Calculated properties

compound & symmetry & system & theory & remark & theoretical minimum direct energy gap [eV] & experiment \\
\hline
ordered Sn0.5Ge0.5Se & P2_1/m, No. 11 & free-standing 2D crystal, 2-layer-thick film & DFT (r2SCAN) & - & 1.484 & - \\
Rb3CoH6 & Fm-3m & (110) surface, 11.9 Å film & HISS+SOC & - & 3.644 & - \\
ordered Cd0.6Hg0.4S0.4Te0.6 & Cm, No. 8 & (010) face, slab thickness = 8.8 Å & HSE03 & - & 1.760 & - \\
AuGaSe2 & I-42m, No. 121 & (101) face, slab thickness = 10.3 Å & hybrid DFT (HSE06) & - & 2.606 & - \\
Te2As2Se & R-3m, No. 166 & free-standing 2D crystal, 1 monolayer & HSE06+D3 & - & 1.341 & - \\
ordered Sn0.5Ge0.5Te & Pmc2_1, No. 26 & free-standing 2D crystal, 1 monolayer & hybrid DFT (HSE06) & - & 1.245 & - \\
bismuth oxyselenide & C2/c, No. 15 & (100) face, slab thickness = 4.1 Å & BEEF-vdW & - & 1.903 & - \\
KTlI2 & R-3m, No. 166 & (11-20) face, slab thickness = 4.9 Å & DFT-PBEsol & - & 3.441 & - \\
Al2C & P6_3/mmc, No. 194 & - & hybrid DFT (HSE06) & - & 1.205 & - \\
BaCdOS & - & (11-20) surface slab, slab thickness of about 8 Å, surface indexed in the ordered cell & HISS+SOC & - & 3.729 & - \\
In2BP3 & I-4m2, No. 119 & (100) face, slab thickness = 7.5 Å & sX-LDA & - & 0.604 & - \\
ordered Na0.5Li0.5TaS2 & P-3m1, No. 164 & - & r2SCAN+D3(BJ)-ATM & - & 1.714 & - \\
Ca2AuBi & Fm-3m, No. 225 & (110) face, slab thickness = 10.6 Å & DFT-PBEsol & doubtful: the gap is so narrow that the bands may be crossed or inverted & 0.260 & - \\
In2AlAs3 & P6_3mc, No. 186 & (10-10) face, slab thickness = 3.6 Å & DFT (LDA) & - & 1.630 & - \\
thallium metaphosphate & P2_1/c, No. 14 & (001) face, slab thickness = 18.1 Å & DFT (r2SCAN) & - & 4.666 & - \\
PbClI & P3m1 & - & hybrid DFT (HSE06) & - & 3.460 & - \\
ordered W0.5Mo0.5SeTe & C2/m, No. 12 & free-standing 2D crystal, 2-layer-thick film & HSE06+D3 & - & 1.775 & - \\
FeP4 & C2221 & (010) surface, 10.1 Å film & hybrid DFT (HSE06) & - & 1.168 & bulk FeP4 (monoclinic, P21/c): band gap = 0.32 eV (300 K, thermal gap, twice the resistivity activation energy, resistivity vs temperature) \\
ThNI & P4/nmm & - & MS2 & - & 2.900 & - \\
ordered HgSe0.5Te0.5 & Pmn2_1, No. 31 & (110) face, slab thickness = 4.0 Å & hybrid DFT (HSE06) & - & 2.644 & - \\
Pt3PdSe8 & R-3m, No. 166 & free-standing 2D crystal, 1 monolayer & r2SCAN+D3(BJ)-ATM & - & 1.347 & - \\
antifluorite lithium sulfide & Fm-3m, No. 225 & (110) face, slab thickness = 16.1 Å & HSE06@PBE & - & 4.474 & - \\
HCoO2 & R-3m & - & DFT (LDA) & - & 0.801 & - \\
ordered In2S1.5Se1.5 & Pm, No. 6 & free-standing 2D crystal, 2-layer-thick film & HSE06+D3(BJ) & doubtful: the gap is so narrow that the bands may be crossed or inverted & 0.138 & - \\